polar orthorhombic (Pca21) ZrO2 with Ni on 3.12% of the cation sites and compensating vacancies on 1.56% of the O sites, stress-free, one quasi-random Zr31NiO63 cell
functional: r²SCAN+rVV10
ρ: 5.958 g/cc
effective phonon frequency of the polar modes: 306 cm⁻¹

(Mg, W) co-doped monoclinic ZrO2 (P21/c) with 3.12% Mg and 3.12% W on the cation sites, fully relaxed Zr30MgWO64 supercell, one special quasi-random structure
functional: r²SCAN+rVV10
ρ: 5.915 g/cc
effective phonon frequency of the polar modes: 345 cm⁻¹

calcium- and hafnium-codoped wurtzite GaN, with 8.33% and 8.33% of cation sites occupied, respectively, (0001) film, -2% biaxial strain, one Ga40Ca4Hf4N48 SQS
functional: r²SCAN+rVV10
ρ: 6.394 g/cc
effective polar phonon frequency perpendicular to c: 548 cm⁻¹
effective polar phonon frequency along the c axis: 496 cm⁻¹

dimolybdenum nitride (Mo2N) [No. 141], random substitution of nitrogen by oxygen, 9% of N sites, equivalent to 3.1 per 100 total lattice sites
functional: PBEsol
remark: the perfect host distorts too; even the perfect host changes shape in PBEsol, so it may not keep this structure
mass density: 9.59 g/cc
ΔV/V0 vs. the defect-free crystal with equal site count (uncertainty ≥ 0.5 percentage points): 0.1 %

tetragonal P42/nmc Hf0.5Zr0.5O2, epitaxially strained to the (011) plane of the polar phase at -3% biaxial strain, in its own lowest-energy orientation, single Hf16Zr16O64 SQS
functional: r²SCAN+rVV10
remark: the tetragonal cell is distorted, and is tetragonal only on average
ρ: 7.953 g/cc
effective phonon frequency of the polar modes: 338 cm⁻¹

6.25 cat.% Al + 3.12 cat.% Ce co-doped tetragonal HfO2 (P42/nmc) with compensating O vacancies on 1.56% of O sites, fully relaxed Hf29Al2CeO63 supercell, one special quasi-random structure
functional: r²SCAN+rVV10
remark: the tetragonal cell is distorted, and is tetragonal only on average
ρ: 9.960 g/cc
effective phonon frequency of the polar modes: 250 cm⁻¹

tetragonal (P42/nmc) HfO2 with La on 6.25% of the cation sites and compensating vacancies on 1.56% of the O sites, clamped to the polar phase's (001) plane at -3% biaxial strain, in its own lowest orientation, one quasi-random Hf30La2O63 cell
functional: r²SCAN+rVV10
remark: the tetragonal cell is distorted, and is tetragonal only on average
ρ: 10.591 g/cc
effective phonon frequency of the polar modes: 251 cm⁻¹

tetragonal HfO2 (P42/nmc) doped with nitrogen on 3.12% of the anion sites, charge-balanced by oxygen vacancies on 1.56% of the O sites, epitaxially matched to polar-phase (001) at +2% in-plane biaxial strain, oriented to minimize its own energy, Hf32O61N2 cell
functional: r²SCAN+rVV10
remark: the tetragonal cell is distorted, and is tetragonal only on average
ρ: 10.180 g/cc
effective phonon frequency of the polar modes: 241 cm⁻¹

ZrO2:Ca (9.38 cat%) in the monoclinic P21/c phase with compensating V_O on 4.69% of sites, fully relaxed Zr29Ca3O61 supercell, one special quasi-random structure
functional: r²SCAN+rVV10
ρ: 5.470 g/cc
effective phonon frequency of the polar modes: 340 cm⁻¹

m-HfO2 (P21/c), epitaxially strained to the (011) plane of the polar phase at -2% biaxial strain, in its own lowest-energy orientation
functional: r²SCAN+rVV10
ρ: 9.997 g/cc
effective phonon frequency of the polar modes: 319 cm⁻¹

ZrO2 in the monoclinic P21/c phase with cation-site fractions of 6.25% Al and 3.12% Si and a compensating O-site vacancy fraction of 1.56%, fully relaxed Zr29Al2SiO63 supercell, one special quasi-random structure
functional: r²SCAN+rVV10
remark: the monoclinic phase is strongly distorted
ρ: 5.586 g/cc
effective phonon frequency of the polar modes: 350 cm⁻¹

Ni-doped tetragonal (P42/nmc) HfO2 with Ni on 9.38% of cation sites and compensating vacancies on 4.69% of O sites, fully relaxed Hf29Ni3O61 supercell, one special quasi-random structure
functional: r²SCAN+rVV10
remark: the tetragonal cell is distorted, and is tetragonal only on average
ρ: 10.126 g/cc
effective phonon frequency of the polar modes: 294 cm⁻¹